Calculated properties

When A15 V3Ir (Pm-3n) is calculated with optB86b-vdW, the density of electronic states g(E) within roughly 0.4 eV on either side of the Fermi level is 0.856 states/eV per atom.

When LaRhNiAl₂(100) (P4/nmm) (t_film = 4.3 Å) is calculated with HSE06, the calculated E_g is 0.00 eV.

When V₂SnO₆(112̄0) (P3̄1m) (t_film = 4.9 Å) is calculated with HSE06, the calculated smallest direct gap is 2.533 eV and the largest local magnetic moment (spin contribution) is 0.000 Bohr magnetons.

When the (10-10) surface of Nb4V2Mo3 (P-3m1) (3.9 Å film) is calculated with r²SCAN, the E_surf is 2.80 J m-2.

When CaY2HfAs4 (P2/m) is calculated with AM05, the density of electronic states g(E) within roughly 0.4 eV on either side of the Fermi level is 0.175 states/eV per atom.

When CoCuAgAl₂ (Cmcm) is calculated with WC, the density of electronic states g(E) within roughly 0.4 eV on either side of the Fermi level is 0.754 states/eV per atom, the spin polarization around the Fermi energy is -52.97 % and the largest local magnetic moment (spin contribution) is 1.650 Bohr magnetons.

We ran LDA on MAX-phase Ti₂GaC(101̄0) (t_film = 7.9 Å) and found that its WF is 3.92 eV.

When the neutral yttrium self-interstitial (Yᵢ) in YLuF₆ (Fm3̄m) (32-atom supercell) is calculated with optB86b-vdW, the total spin moment per cell is 1 Bohr magnetons and the largest local magnetic moment (spin contribution) is 0.343 Bohr magnetons.

We ran PBEsol on CaCu₃(112̄0) (R3̄m) (t_film = 4.1 Å) and found that its E_surf is 1.18 J m-2.

When HfTiInAl (P4mm) is calculated with r²SCAN, the density of electronic states g(E) within roughly 0.4 eV on either side of the Fermi level is 0.696 states/eV per atom.

We ran vdW-DF3-opt2 on Ta₂WAl(110) (P4/mmm) (t_film = 7.0 Å) (remark: doubtful: it includes the strain energy of another functional's geometry) and found that its E_surf is 2.44 J m-2.

We ran PBEsol on SrZnCl₄ (I4₁/a) and found that its V/N is 24.6 A^3/atom.

When a lead dopant on an aluminum site (PbAl) (site 1 of 2) in InAl₂As₃ (Cc) (sublattice concentration 1/12) is calculated with r²SCAN, the lattice parameter a is 7.169 Å, the unit cell dimension b is 12.44 Å, the c-axis length is 7.168 Å, the average distance from the dopant site to its 4 nearest neighbors is 2.762 Å and the relative change in mean atomic volume is 2.523 %.

When LaYRu₂Pb₂Si₂ (P1̄) is calculated with r²SCAN+rVV10, the formation energy per atom is -0.72 eV per atom.

When BaCaC₂O₆(010) (P2₁/m) (t_film = 7.8 Å) is calculated with HISS (remark: doubtful: it includes the strain energy of another functional's geometry), the E_surf is 0.80 J m-2.

We ran r²SCAN on BaIr(112̄0) (R3̄m) (t_film = 8.7 Å) and found that its density of electronic states g(E) within roughly 0.2 eV on either side of the Fermi level is 0.682 states/eV per atom, its spin polarization around the Fermi energy is 37.10 % and its largest local magnetic moment (spin contribution) is 0.400 Bohr magnetons.

When a neutral vacant nitrogen site (VN) in Ti₄N (Pm3̄m) (35-atom supercell) is calculated with PBEsol, the density of electronic states g(E) within roughly 0.4 eV on either side of the Fermi level is 1.032 states/eV per atom.

When a (010) film of YbPd2Si (about 10 Å thick) is calculated with PBEsol (remark: doubtful: the average over energy may be far from the value at the Fermi level itself, and can even change the other way), the density of electronic states g(E) within roughly 0.2 eV on either side of the Fermi level is 2.773 states/eV per atom.

When TaVSi(001) (Pnma) (t_film = 15.7 Å) is calculated with PBEsol, the E_surf is 3.08 J m-2.

We ran EV93 on a tungsten dopant on a zirconium site (WZr) in ZrAuIn (P6₃mc) (sublattice concentration 1/12) and found that its density of electronic states g(E) within roughly 0.4 eV on either side of the Fermi level is 0.433 states/eV per atom.

When CoNi₃Al₃ (Imm2) is calculated with HSE06, the calculated E_g is 0.00 eV.

We ran PBEsol on a neutral La vacancy in LaN2 (I4/mmm) (24-atom cell) and found that its density of electronic states g(E) within roughly 0.4 eV on either side of the Fermi level is 0.595 states/eV per atom.

We ran PBEsol on ZnAlAsSe(112̄0) (R3m) (t_film = 8.0 Å) and found that its E_vac − E_VBM is 5.58 eV.

We ran PBEsol on NbMo(110) (Pm3̄m) (t_film = 13.6 Å) and found that its density of electronic states g(E) within roughly 0.2 eV on either side of the Fermi level is 0.800 states/eV per atom.

We ran PBEsol+DMFT on the (010) surface of Ni2Si (Pmmn) (7.5 Å film) and found that its largest long-lived d-shell local moment in the paramagnetic state is 0.176 Bohr magnetons, its largest instantaneous d-shell magnetic moment is 0.989 Bohr magnetons and its quasi-particle mass in units of the bare band mass is 1.411.

When Ca2PbSnO6 (P21/c) is calculated with SevenNet-0+D3(BJ) (machine-learned potential), the bulk modulus B is 131 GPa.

We ran PET-OMat-S+D3(BJ) (machine-learned potential) on InBiS (C2/m) (remark: without LO-TO splitting) and found that its maximum zone-center phonon frequency (no LO-TO splitting) is 252 cm⁻¹.

When a neutral hydrogen interstitial (Hᵢ) in Cu₄Al₃ (R3̄) (28-atom supercell) is calculated with r²SCAN, the maximum displacement of a host atom from its unrelaxed position is 0.127 Å.

We ran PBEsol on the neutral palladium self-interstitial (Pdᵢ) in Hf₂ZrPd₄Si₄ (C2/m) (33 atoms per supercell, pure elements as reference) and found that its formation energy is 2.51 eV.

We ran SG4 on a neutral platinum-on-tungsten antisite defect (PtW) in WPt₆In (P4/mmm) (32-atom supercell) and found that its density of electronic states g(E) within roughly 0.4 eV on either side of the Fermi level is 0.623 states/eV per atom.

When a neutral vacant antimony site (VSb) (6-fold site) in YPd₆Sb₄ (P6̄m2) (33 atoms per supercell, pure elements as reference) is calculated with HSE06 (remark: doubtful: it includes the strain energy of another functional's geometry), the formation energy is 1.62 eV.

We ran r²SCAN on Mo substituting for Rh in Rh (Fm-3m) (1 in 27) and found that its density of electronic states g(E) within roughly 0.4 eV on either side of the Fermi level is 1.202 states/eV per atom.